NbTa2N3 (space group P-62m); PBEsol; formation energy: -1.37 eV/atom
(100)-oriented SiO2 surface (space group Pna2_1), slab thickness = 5.1 Å; PET-MAD-S 1.6 (machine-learned potential); surface energy: 0.83 J/m2 [lab value: SiO2 (phase not stated): mean surface energy = 0.307 J/m² (silica)]
(11-20)-oriented InHg2AgY4 surface (space group R-3m), slab thickness = 7.8 Å; PBEsol; surface energy: 1.03 J/m2
ZrV2 (space group I41/amd), Hf substituting for Zr, under +2.4% of biaxial strain in the (001) plane, 1 in 8; AM05 (remark: doubtful: it includes the strain energy of another functional's geometry); substitution energy: -0.07 eV
CrOCl, Se substituting for Cl in a sheet, 25% Se; LDA; net spin moment of the cell: 11 μB; largest spin moment on one atom: 2.648 μB
GaAl2N3 (space group Cmc21); PBEsol; lattice constant a: 3.135 Å; lattice constant b: 16.29 Å; lattice constant c: 5.058 Å; density: 4.262 g/cm³; mean distance to the nearest neighbour: 1.898 Å; mean distance from Ga to its 4 nearest neighbours: 1.939 Å
NaLaTe2 (space group R-3m), (10-10) surface, 7.9 Å film; SCAN (remark: doubtful: it includes the strain energy of another functional's geometry); surface energy: 0.69 J/m2
NiFe2, (10-10) surface slab, ≈10-Å-thick layer, film plane {211} in the underlying cubic frame, outermost Fe exchanged for Mn; PBE; density of states within about 0.2 eV of the Fermi level: 1.109 states/eV per atom; spin polarisation near the Fermi level: -61.59 %; largest spin moment on one atom: 3.579 μB
AlScBr4Cl2 (space group P-1); HSE06 (remark: doubtful: it includes the strain energy of another functional's geometry); energy of mixing from ScAlCl6 and ScAlBr6 in the R-3 structure: 8.711 meV/atom
Al4YN5 (space group C2/m); PBEsol; hole mass (harmonic mean over directions): 0.506 m_e
TiBiRu2O6 (space group R3); SevenNet-l3i5 (machine-learned potential) (remark: doubtful: it relaxed to a cell whose proportions differ from the given one's by over 8%); volume: 11.9 Å³/atom
(010)-oriented orthorhombic NiGe surface, slab thickness = 5.1 Å; LDA; surface energy: 1.80 J/m2